Crystal, Space group, Case, Method, Remark, Result
cobalt (Co), No. 194, "(0001) cleavage through a layer of substitutional Nb on Co sites, 4.78 Nb per nm² or 1 per 4 primitive cells of the plane, neutral cell, cut between atomic planes 1.98 Å apart", DFT (PBEsol), -, energy per unit area to pull the two half-crystals rigidly apart by 0.25 Å 0.396 J/m²; energy per unit area to pull the two half-crystals rigidly apart by 0.45 Å 1.024 J/m²; energy per unit area to pull the two half-crystals rigidly apart by 0.56 Å 1.407 J/m²; energy per unit area to pull the two half-crystals rigidly apart by 0.65 Å 1.722 J/m²; energy per unit area to pull the two half-crystals rigidly apart by 0.9 Å 2.543 J/m²; energy per unit area to pull the two half-crystals rigidly apart by 1.4 Å 3.778 J/m²
In, I4/mmm, "cleavage on the (001) plane, body-centred tetragonal structure, cut between atomic planes 2.52 Å apart", r2SCAN meta-GGA, "in r2SCAN the structure is unstable, or nearly so, even before it's strained", energy per unit area to pull the two half-crystals rigidly apart by 0.15 Å 0.015 J/m²; energy per unit area to pull the two half-crystals rigidly apart by 0.3 Å 0.058 J/m²; energy per unit area to pull the two half-crystals rigidly apart by 0.45 Å 0.108 J/m²; energy per unit area to pull the two half-crystals rigidly apart by 0.6 Å 0.162 J/m²; energy per unit area to pull the two half-crystals rigidly apart by 0.65 Å 0.181 J/m²; energy per unit area to pull the two half-crystals rigidly apart by 0.8 Å 0.235 J/m²
silicon (Si), No. 227, "(111) cleavage through a layer of substitutional Te on Si sites, 1.95 Te per nm² or 1 per 4 primitive cells of the plane, neutral cell, cut between atomic planes 2.36 Å apart", r2SCAN meta-GGA, -, energy per unit area to pull the two half-crystals rigidly apart by 0.25 Å 0.209 J/m²; energy per unit area to pull the two half-crystals rigidly apart by 0.45 Å 0.528 J/m²; energy per unit area to pull the two half-crystals rigidly apart by 0.65 Å 0.863 J/m²; energy per unit area to pull the two half-crystals rigidly apart by 0.9 Å 1.245 J/m²; energy per unit area to pull the two half-crystals rigidly apart by 1.4 Å 1.826 J/m²; energy per unit area to pull the two half-crystals rigidly apart by 2.2 Å 2.249 J/m²
tungsten disilicide (WSi2), No. 139, "cleavage fracture on (112) planes, C11b structure, cut between atomic planes 0.67 Å apart, with Si outermost on both sides", r2SCAN meta-GGA, -, energy per unit area to pull the two half-crystals rigidly apart by 0.15 Å 0.181 J/m²; energy per unit area to pull the two half-crystals rigidly apart by 0.3 Å 0.624 J/m²; energy per unit area to pull the two half-crystals rigidly apart by 0.45 Å 1.216 J/m²; energy per unit area to pull the two half-crystals rigidly apart by 0.6 Å 1.879 J/m²; energy per unit area to pull the two half-crystals rigidly apart by 0.67 Å 2.197 J/m²; energy per unit area to pull the two half-crystals rigidly apart by 0.8 Å 2.784 J/m²
SiC, P63mc, "cleavage through a sheet of interstitial H in the (0001) plane, 4H polytype, 12.2 H per nm² or 1 per primitive cell of the plane, neutral cell, cut between atomic planes 1.89 Å apart, with Si outermost on one side and C on the other", r2SCAN meta-GGA, the guests by themselves already part the crystal, energy per unit area to pull the two half-crystals rigidly apart by 0.25 Å 0.007 J/m²; energy per unit area to pull the two half-crystals rigidly apart by 0.45 Å 0.016 J/m²; energy per unit area to pull the two half-crystals rigidly apart by 0.65 Å 0.026 J/m²; energy per unit area to pull the two half-crystals rigidly apart by 0.9 Å 0.038 J/m²; energy per unit area to pull the two half-crystals rigidly apart by 1.4 Å 0.058 J/m²; energy per unit area to pull the two half-crystals rigidly apart by 2.2 Å 0.079 J/m²
copper (Cu), No. 225, "(111) cleavage through a layer of substitutional Sn on Cu sites, 4.52 Sn per nm² or 1 per 4 primitive cells of the plane, neutral cell, cut between atomic planes 2.06 Å apart", r2SCAN meta-GGA, -, unrelaxed cleavage energy at full separation 2.266 J/m²
aluminum (Al), No. 225, "(111) cleavage through a layer of substitutional Te on Al sites, 3.63 Te per nm² or 1 per 4 primitive cells of the plane, neutral cell, cut between atomic planes 2.30 Å apart", r2SCAN meta-GGA, the guests' form in the crystal is probably only metastable, energy per unit area to pull the two half-crystals rigidly apart by 0.25 Å 0.078 J/m²; energy per unit area to pull the two half-crystals rigidly apart by 0.45 Å 0.229 J/m²; energy per unit area to pull the two half-crystals rigidly apart by 0.65 Å 0.390 J/m²; energy per unit area to pull the two half-crystals rigidly apart by 0.9 Å 0.570 J/m²; energy per unit area to pull the two half-crystals rigidly apart by 1.4 Å 0.844 J/m²; energy per unit area to pull the two half-crystals rigidly apart by 2.2 Å 1.092 J/m²
cobalt disilicide (CoSi2), No. 225, "cleavage fracture on (110) planes, fluorite-type structure, cut between atomic planes 1.88 Å apart, with Co and Si outermost on both sides", r2SCAN meta-GGA, -, energy per unit area to pull the two half-crystals rigidly apart by 0.15 Å 0.152 J/m²; energy per unit area to pull the two half-crystals rigidly apart by 0.3 Å 0.515 J/m²; energy per unit area to pull the two half-crystals rigidly apart by 0.45 Å 0.969 J/m²; energy per unit area to pull the two half-crystals rigidly apart by 0.49 Å 1.095 J/m²; energy per unit area to pull the two half-crystals rigidly apart by 0.6 Å 1.436 J/m²; energy per unit area to pull the two half-crystals rigidly apart by 0.8 Å 2.003 J/m²
TiN, Fm-3m, "cleavage on the (100) plane, cut between atomic planes 2.12 Å apart, with Ti and N outermost on both sides", r2SCAN meta-GGA, -, energy per unit area to pull the two half-crystals rigidly apart by 0.15 Å 0.197 J/m²; energy per unit area to pull the two half-crystals rigidly apart by 0.3 Å 0.616 J/m²; energy per unit area to pull the two half-crystals rigidly apart by 0.39 Å 0.901 J/m²; energy per unit area to pull the two half-crystals rigidly apart by 0.45 Å 1.093 J/m²; energy per unit area to pull the two half-crystals rigidly apart by 0.6 Å 1.548 J/m²; energy per unit area to pull the two half-crystals rigidly apart by 0.8 Å 2.074 J/m²
zinc oxide (ZnO), No. 186, "cleavage fracture on (10-10) planes, wurtzite structure, cut between atomic planes 1.87 Å apart, with Zn and O outermost on both sides", r2SCAN meta-GGA, -, energy per unit area to pull the two half-crystals rigidly apart by 1.4 Å 2.324 J/m²; energy per unit area to pull the two half-crystals rigidly apart by 1.9 Å 2.634 J/m²; energy per unit area to pull the two half-crystals rigidly apart by 2.6 Å 2.821 J/m²; energy per unit area to pull the two half-crystals rigidly apart by 3.6 Å 2.898 J/m²; unrelaxed cleavage energy at full separation 2.918 J/m²
molybdenum phosphide (MoP), No. 187, "cleavage fracture on (0001) planes, WC-type structure, cut between atomic planes 1.59 Å apart, with P outermost on one side and Mo on the other", r2SCAN meta-GGA, -, energy per unit area to pull the two half-crystals rigidly apart by 0.15 Å 0.215 J/m²; energy per unit area to pull the two half-crystals rigidly apart by 0.3 Å 0.736 J/m²; energy per unit area to pull the two half-crystals rigidly apart by 0.45 Å 1.421 J/m²; energy per unit area to pull the two half-crystals rigidly apart by 0.52 Å 1.758 J/m²; energy per unit area to pull the two half-crystals rigidly apart by 0.6 Å 2.143 J/m²; energy per unit area to pull the two half-crystals rigidly apart by 0.8 Å 3.032 J/m²
ruthenium (Ru), No. 225, "cleavage fracture on (100) planes, cut between atomic planes 1.89 Å apart", r2SCAN meta-GGA, r2SCAN probably overstates the clean faces' magnetism, energy per unit area to pull the two half-crystals rigidly apart by 0.15 Å 0.170 J/m²; energy per unit area to pull the two half-crystals rigidly apart by 0.3 Å 0.601 J/m²; energy per unit area to pull the two half-crystals rigidly apart by 0.45 Å 1.183 J/m²; energy per unit area to pull the two half-crystals rigidly apart by 0.6 Å 1.826 J/m²; energy per unit area to pull the two half-crystals rigidly apart by 0.8 Å 2.681 J/m²; energy per unit area to pull the two half-crystals rigidly apart by 1.05 Å 3.654 J/m²
indium phosphide (InP), No. 216, "(110) cleavage through a layer of interstitial H, 4.05 H per nm² or 1 per primitive cell of the plane, neutral cell, cut between atomic planes 2.09 Å apart, with In and P outermost on both sides", r2SCAN meta-GGA, -, energy per unit area to pull the two half-crystals rigidly apart by 2.2 Å 1.485 J/m²; unrelaxed cleavage energy at full separation 1.602 J/m²
zirconium carbide (ZrC), No. 225, "cleavage fracture on (211) planes, a cut that shares one atomic plane's atoms between the two sides, with C outermost on one side and Zr on the other", r2SCAN meta-GGA, "r2SCAN probably overstates the clean faces' magnetism; this cut was chosen for its relaxed work, and a flat one may break fewer bonds", energy per unit area to pull the two half-crystals rigidly apart by 1.05 Å 4.433 J/m²; energy per unit area to pull the two half-crystals rigidly apart by 1.4 Å 5.928 J/m²; energy per unit area to pull the two half-crystals rigidly apart by 1.9 Å 7.477 J/m²; energy per unit area to pull the two half-crystals rigidly apart by 2.6 Å 8.345 J/m²; energy per unit area to pull the two half-crystals rigidly apart by 3.6 Å 8.752 J/m²; unrelaxed cleavage energy at full separation 8.985 J/m²
molybdenum disilicide (MoSi2), No. 139, "cleavage fracture on (100) planes, C11b structure, cut between atomic planes 1.60 Å apart, with Mo and Si outermost on both sides", r2SCAN meta-GGA, -, energy per unit area to pull the two half-crystals rigidly apart by 1.4 Å 4.418 J/m²; energy per unit area to pull the two half-crystals rigidly apart by 1.9 Å 5.120 J/m²; energy per unit area to pull the two half-crystals rigidly apart by 2.6 Å 5.592 J/m²; energy per unit area to pull the two half-crystals rigidly apart by 3.6 Å 5.844 J/m²; unrelaxed cleavage energy at full separation 5.937 J/m²
beryllium (Be), No. 194, "cleavage fracture on (10-10) planes, cut between atomic planes 1.31 Å apart", r2SCAN meta-GGA, -, energy per unit area to pull the two half-crystals rigidly apart by 1.05 Å 2.868 J/m²; energy per unit area to pull the two half-crystals rigidly apart by 1.4 Å 3.422 J/m²; energy per unit area to pull the two half-crystals rigidly apart by 1.9 Å 3.752 J/m²; energy per unit area to pull the two half-crystals rigidly apart by 2.6 Å 3.945 J/m²; energy per unit area to pull the two half-crystals rigidly apart by 3.6 Å 4.058 J/m²; unrelaxed cleavage energy at full separation 4.098 J/m²